- complex of hydrogen with silicon-site phosphorus close to where SiO2 meets (001)-oriented Si, 2.7 Å into the Si from interface 1: DFT (r2SCAN) (remark: one site in one model; this method missed its lab check) relaxed Si-H bond length, charge 0 1.479 Å, harmonic Si-H stretch frequency at charge 0 2236 cm⁻¹, anharmonically corrected Si-H stretching frequency, q = 0 2171 cm⁻¹, harmonic Si–²H stretching frequency, charge state 0 1609 cm⁻¹, Si-D stretch frequency including anharmonicity, defect charge 0 1575 cm⁻¹
- Si vacancy with 4 added H atoms near the HfO2/Si(001) interface, 3.1 Å into the Si from interface 1, the upper (001) face of Si against HfO2: DFT (r2SCAN) (remark: one site in one model; this method missed its lab check) relaxed Si-H bond length, charge 0 1.483 Å, harmonic Si-H stretch frequency at charge 0 2224 cm⁻¹, anharmonically corrected Si-H stretching frequency, q = 0 2151 cm⁻¹, harmonic Si–²H stretching frequency, charge state 0 1600 cm⁻¹, Si-D stretch frequency including anharmonicity, defect charge 0 1562 cm⁻¹
- Si vacancy with added H near the interface of pseudomorphic Si0.75Ge0.25 on Si(001), 3.4 Å into the Si0.75Ge0.25 from interface 1: DFT (r2SCAN) (remark: one site in one model; this method missed its lab check) relaxed Si-H bond length, charge -1 1.488 Å, harmonic Si-H stretch frequency at charge -1 2138 cm⁻¹, anharmonically corrected Si-H stretching frequency, q = -1 2045 cm⁻¹, harmonic Si–²H stretching frequency, charge state -1 1538 cm⁻¹, Si-D stretch frequency including anharmonicity, defect charge -1 1490 cm⁻¹
- a Si vacancy with added 3 H near the interface of Si3N4 on Si(001), 3.8 Å into the Si from interface 1: DFT (r2SCAN) (remark: one site in one model; this method missed its lab check) relaxed Si-H bond length, charge 0 1.487 Å, harmonic Si-H stretch frequency at charge 0 2181 cm⁻¹, anharmonically corrected Si-H stretching frequency, q = 0 2107 cm⁻¹, harmonic Si–²H stretching frequency, charge state 0 1569 cm⁻¹, Si-D stretch frequency including anharmonicity, defect charge 0 1531 cm⁻¹